Simulation summary

formula & case & functional & remark & result \\
\hline
Mo(C$_{6}$H$_{6}$) adsorbed on Mo(110) already carrying 4.5 CN adsorbates per square nanometre & 1.12 nm² cell & optB88-vdW//rev-vdW-DF2 & the same calculation in rev-vdW-DF2 missed its lab check on clean surfaces; the layer rearranges into a higher form than its reference, and a lower one may exist & formation energy referenced to solid Mo and gas-phase CH$_{4}$ and H$_{2}$ 4.56 eV \\
CH2NCH2 adsorbed on Ir(111) & - & r2SCAN+rVV10//rev-vdW-DF2 & the same calculation in rev-vdW-DF2 missed its lab check & formation energy taking CH$_{4}$(g), NH$_{3}$(g) and H$_{2}$(g) as reference states 1.94 eV \\
MoF$_{2}$ on tetragonal MoSi$_{2}$(112) with Si termination & - & optB88-vdW//rev-vdW-DF2 & the same calculation in rev-vdW-DF2 missed its lab check; the surface itself rearranges; some starts fell apart, so it may be short-lived & formation energy referenced to solid Mo and gas-phase HF and H$_{2}$ -0.97 eV \\
SiICH$_{3}$/Mo$_{5}$Si$_{3}$(110) (Si-terminated) & - & optB88-vdW//rev-vdW-DF2 & the same calculation in rev-vdW-DF2 missed its lab check & ΔE$_{f}$ [CH$_{4}$(g)/SiH$_{4}$(g)/HI(g)/H$_{2}$(g) reference] -1.75 eV \\
N_O defect in a-In-Ga-Zn-O with a cation ratio of In:Ga:Zn = 1:2:1 & at an O site originally bonded to Ga at 1.82 Å, Ga at 1.85 Å, Ga at 2.09 Å, Fermi level at the conduction band minimum, against ½N2 and ½O2 & HSE & a learned potential made the glass; not checked against measurements, and a related check on crystals missed; a single hole may be bound too weakly; one site in one model; includes a lasting rearrangement of the glass & formation energy in charge state 0 4.36 eV \\
Al(acac)(CH$_{3}$)(ads) on IrAl(110) terminated by a mixed Al/Ir layer & acac: acetylacetonate & rev-vdW-DF2 & this method missed its lab check & reaction energy to form it from solid aluminum and gaseous CH$_{4}$, H$_{2}$O and H$_{2}$ 1.75 eV \\
RuF on I-precovered Ru(0001) (5.9 I/nm²) & 1.02 nm² cell & r2SCAN+rVV10//rev-vdW-DF2 & the same calculation in rev-vdW-DF2 missed its lab check on clean surfaces & formation energy referenced to solid Ru and gas-phase HF and H$_{2}$ 0.93 eV; change in E$_{ads}$ with respect to the pristine surface (positive = less strongly bound) 0.75 eV \\
O$_{2}$ as a molecular interstitial in an amorphous oxide with cation composition In:Zn = 5:1 & at a site beside a void where it rests at charge 0 as a triplet O2 molecule, with O bonded to no metal, and O bonded to no metal, Fermi level at the conduction band minimum, against O2 gas & HISS & a learned potential made the glass; not checked against measurements, and a related check on crystals missed; without dispersion; one site in one model; includes a lasting rearrangement of the glass & formation energy in charge state -2 -0.28 eV \\